Calculated properties

Formula  Symmetry  System  lab value  Theory  Result
(0 0 1) cubic CaTiF6 surface  Fm-3m  12.3 Å film  -  DFT-HSE06  ionization potential 10.86 eV
(0 0 1) cubic V surface  Fd-3m  8.0 Å film  V (Im-3m): work function = 4.12 eV (thermionic)  vdW-DF  WF 3.12 eV
monoclinic Fe5Pt5Pd2  C2/m  -  -  MS1  net spin moment 1.48 μ_B/atom
TiCu2  P6/mmm  -  -  DFT-r2SCAN  average volume per atom 13.0 Å3/atom